First-principles data

crystal, space group, case, theory, remark, result
an adlayer of NH2 on N-terminated ε-TaN(10-11), -, 1.12 nm² cell, RPBE//rev-vdW-DF2, not checked against measurements, "mean formation energy per adsorbate (0.9 per nm², against NH3(g) and H2(g)) -1.45 eV; mean formation energy per adsorbate (3.6 per nm², against NH3(g) and H2(g)) -1.40 eV; mean formation energy per adsorbate (7.1 per nm², against NH3(g) and H2(g)) -0.94 eV; mean formation energy per adsorbate (8.9 per nm², against NH3(g) and H2(g)) -0.66 eV; mean formation energy per adsorbate (9.8 per nm², against NH3(g) and H2(g)) -0.50 eV; mean formation energy per adsorbate (10.7 per nm², against NH3(g) and H2(g)) -0.35 eV"
Mo substituting for W in amorphous Ru46W28N26, -, site-averaged, r2SCAN meta-GGA, not checked against measurements; a learned potential made the glass; only 2 sites gave a value; sites were chosen for an easy hop of the host's atom, binding energy to a neighbouring W vacancy (positive if they attract) -0.05 eV; barrier to hop into a neighbouring W vacancy 1.09 eV; activation energy of the vacancy hop relative to W's own (barrier difference less binding) -0.16 eV
amorphous In-Ga-Zn oxide (In:Ga:Zn = 1:3:2), -, "O atom (bonded to 2 In and 1 Ga; 2.72 Å from the defect) at interstitial H (charge +1; as a hydroxyl; nearest metals Ga at 2.5 Å, In at 2.6 Å, Zn at 2.7 Å, Ga at 2.9 Å and Ga at 3.3 Å)", LAK on r2SCAN geometries, such values missed their lab check; a learned potential made the glass, quadrupole coupling C_Q of ¹⁷O 5.06 MHz
oxygen vacancy near the a-HfO2/a-In3GaZn2O8 interface, -, "0.5 Å from interface 1 in a-In3GaZn2O8, coordinated by 1 Ga, 1 Hf and 1 Zn, EF at the a-In3GaZn2O8 VBM, chemical potential referenced to O2 molecules", r2SCAN meta-GGA, one site in one model; not checked against measurements, formation energy (charge +1) 3.48 eV; formation energy (charge 0) 3.79 eV
wurtzite AlN, P63mc, "Sr on Al's site, in its lowest form at each charge", HSE06 hybrid DFT, not checked against measurements, "relaxation volume (charge +1, Fermi level at the valence band top) 16.3 Å³; relaxation volume (charge +1, Fermi level at the conduction band bottom) 23.3 Å³; slope of the formation energy with tensile biaxial strain in the (001) plane (charge +1, Fermi level at the valence band top) -228 meV/%; slope of the formation energy with tensile strain under uniaxial stress along [100] (charge +1, Fermi level at the valence band top, minimum over orientations) -84 meV/%; slope of the formation energy with tensile strain under uniaxial stress along [100] (charge +1, Fermi level at the valence band top, maximum over orientations) -79 meV/%"
orthorhombic Rh2Si, "Pnma, orthorhombic", V_Si, r2SCAN + transition-state theory with r2SCAN vibrations, this method missed its lab check on diffusion in compounds, log10 of the defect's own diffusion coefficient in cm²/s at 300 °C (along a) -23.7
perovskite cell of 4 SrTiO3 units with 1 of its titanium atoms replaced by silicon, -, "space group P4/m, zero stress, pseudocubic axes with a ≤ b ≤ c", DFT-LDA, the same calculation in PBEsol on the r2SCAN+rVV10 structure missed its lab check, optical permittivity along a 5.75; optical permittivity along b 5.75; optical permittivity along c 5.71
CoCl2* + Al* → AlCl* + CoCl* on Co(0001), -, -, rev-vdW-DF2, "this method missed its lab check; the saddle has no imaginary mode on a rigid slab; the saddle is only one stage's, and another may be higher; DFT didn't follow the whole path", activation barrier from the separately adsorbed reactants 0.07 eV
formation of [Cu(C5H7O2)(H2O)4]⁺ from [Cu(H2O)6]²⁺ and C5H7O2⁻ with release of 2 H2O in aqueous solution, -, "ligand, in any protonation state: acetylacetonate", LC-ωPBE-D3(BJ)/SMD//B3LYP-D4 with no outer waters, the same calculation in ωB97M-V/SMD missed its lab check; the method's mean absolute error on like measurements is 8.8 log units, log10 of the binding constant at 25 °C 21.6
rutile TiO2, P42/mnm, interstitial H, r2SCAN with HSE06 band edges + a polaron self-interaction correction, such peaks were too low in GaN; not checked against measurements, emission peak if radiative (hole capture at charge 0) 2.55 eV
Ta(110) whose terrace holds 0.8 Cl atoms per nm², -, "etch step *TaCl3 + *Cl → TaCl4(g) (the Ta is an adatom, and takes Cl from the terrace), 1.23 nm² surface cell", r2SCAN+rVV10, not checked against measurements; its electronic state is in doubt, "reaction energy (to the adsorbed products, before desorption) 0.75 eV"
borophosphosilicate glass with three B and two P to 14 Si (modelled as Si28B6P4O75), -, "reaction B-O + HF → B-F + H-O of one molecule with one B-O bond, at one 1.35 Å bond picked as typical, with the attacked B bonded to 3 O, and the leaving O to 1 B and 1 Si at an angle of 142° to the bond", r2SCAN on r2SCAN+rVV10 geometries, "barely checked against measurements; the glass is a bond-switching model; probably about 0.2 eV too low, to judge by coupled cluster on molecules; the highest of 2 saddles", transition-state energy (relative to the free gas and the empty glass) 0.89 eV; activation barrier (from the molecule's lowest state beside the bond) 1.22 eV
elementary step SiF2I* → SiFI* + F* on the Si-terminated (011) surface of IrSi (axes b < a < c), -, -, harmonic transition-state theory on rev-vdW-DF2, this method missed its lab check on barriers, "log10 of the forward rate constant in s⁻¹ (200 °C) 8.2; log10 of the forward rate constant in s⁻¹ (300 °C) 9.0; log10 of the forward rate constant in s⁻¹ (400 °C) 9.5; log10 of the backward rate constant in s⁻¹ (300 °C, per site at unit coverages) 4.5"
"amorphous multicomponent oxide with In, Ga and Zn cations in a mole ratio of 1:3:6", -, "Zn atom (bonded to 4 O; 3.19 Å from the defect) at an O vacancy holding one H (charge +1; as H on metal; the missing O was bonded to 1 In and 2 Zn; nearest metals Zn at 1.9 Å, In at 2.1 Å, Zn at 2.4 Å, Zn at 3.0 Å and Zn at 3.0 Å)", r2SCAN meta-GGA, "not checked against measurements; a learned potential made the glass; without the cell's charged background, about 0.2 eV higher per unit of positive charge; with the core hole its sign may differ", initial-state Zn 1s binding-energy shift (relative to its element's mean in the defect-free film) 0.37 eV; initial-state Zn 1s binding-energy shift (relative to the same atom without the defect) 0.19 eV
a-HfO2 functionalized with OH at 6.7 groups/nm², -, "F atom (bonded to Xe; accepting an H bond from O) of intact adsorbed XeF2, θ = 0.84 nm⁻²", r2SCAN on r2SCAN+rVV10 geometries, "one small patch, and a learned potential made the glass; at best metastable, as a reacted form is lower", Bader charge of F (ground state) -0.59 e
amorphous In-Ga-Zn oxide (In:Ga:Zn = 4:2:3), -, "O atom (bonded to 3 In at 2.09 to 2.12 Å), defect-free, quenched sample 1", HSE06 on r2SCAN geometries, "such values missed their lab check; a learned potential made the glass; the sign means little, as η is near 1", quadrupole coupling C_Q of ¹⁷O -4.34 MHz
amorphous Ta2O5 with 4.7 OH per 100 Å² of surface, -, "reaction O-H* + MoOCl4 → O-MoOCl3* + HCl, 1.27 nm² supercell", HSE06-D3(BJ)//r2SCAN+rVV10, not checked against measurements; one patch of a glass that a learned potential made; other bonds change too; the slab has a lower form, reaction energy (from the separated reactants to the adsorbed products) -2.16 eV; reaction energy (from the separated reactants to the separated products) -1.65 eV; desorption energy of the gaseous product 0.51 eV
substitutional fluorine impurity (F_O) in amorphous InGaZnO4 prepared by melt quenching at 3 K/ps, -, "O site originally coordinated by Zn (1.97 Å) and three In (2.10, 2.27, 2.45 Å), EF at the CBM, referenced to ½F2 and ½O2", DD-PBE0, a learned potential made the glass; not checked against measurements; one site in one model, formation energy (charge +1) -0.90 eV
I substituting for one Si atom in the top layer of the Ni/Si-terminated NiSi(111) surface, -, "I relaxes to an off-site position, axes chosen so that b < a < c", rev-vdW-DF2, this method missed its lab check on pure metals, "substitution energy (I taken from gaseous HI minus ½ H2, Si returned to solid Si) -0.57 eV; segregation energy (from the like site 4.9 Å deep, negative if this site is favored) -3.84 eV"
clean Ru(0001), -, "band of the C-H stretch of CH3 bonded to N (the 5th highest in wavenumber of 5 such; one mode per cell) at the reacting site after the step Hf(NMe2)4 → Hf(NMe2)3* + NMe2*, cell area 1.0 nm²", r2SCAN+rVV10, the product may have lower forms, mean length of the stretching bonds 1.112 Å; Cartesian force constant between the bond's two atoms (along the bond) 24.4 eV/Å²
NH2/NH-terminated β-Si3N4(0001) with 6.0 NH2 nm⁻² and 6.0 NH nm⁻², -, "surface N atom (bonded to 2 H and Si, and to Ga of the adsorbate; donating 2 H bonds to N; 0.1 Å below the adsorbate-free surface's top heavy atom) beside intact adsorbed GaCl3, θ = 0.67 nm⁻²", HSE06 ΔSCF on r2SCAN+rVV10 geometries, "its lab check passed, but had no case like this", "core-level N 1s binding energy (from the vacuum level of the adsorbate-free surface, calibrated to one measured line) 403.12 eV; core-level N 1s binding-energy shift (relative to the substrate's own line) 2.68 eV"
one H2 molecule on free-standing graphene with a single C vacancy, -, dissociated and chemisorbed, RPBE-D3(0) on r2SCAN+rVV10 geometries, "one such state, which may not be the lowest", net spin moment 2 μB
gas-phase dissociative electron attachment e⁻ + W(iPr)Cl5 → WCl5 + iPr⁻, -, -, r2SCAN-D4//ωB97X-D3(BJ), not checked against measurements, thermochemical threshold energy at 0 K 1.19 eV
one hafnium atom on free-standing monolayer 1H-WS2 with oxygen in place of one sulfur of the upper face, -, -, rev-vdW-DF2 on r2SCAN+rVV10 geometries, the same calculation in r2SCAN+rVV10 missed its lab check, energy relative to the free atom (at the transition state for passing through) 0.17 eV; energy relative to an adatom on the pristine sheet (at the transition state for passing through) 2.19 eV